Q: What does DFT (LDA) give for a nanosheet of MnBi2Te4 (parallel-stacked bilayer with Te directly above non-interfacial Te)?
A: The net magnetic moment μ is 0.7 μB per atom.

Q: What does DFT (PBEsol) give for AlZnFe2Co4 (space group P4/mmm) (1 + 1 superlattice)?
A: The net magnetic moment μ is 1.1 μB per atom.

Q: What does HSE03 give for ZrCrCN (space group P3m1)?
A: The net magnetic moment μ is 0.7 μB per atom.

Q: What does DFT (r2SCAN) give for Co2PdPtNi2 (space group P3m1) (2 + 2 superlattice)?
A: The net magnetic moment μ is 1.0 μB per atom.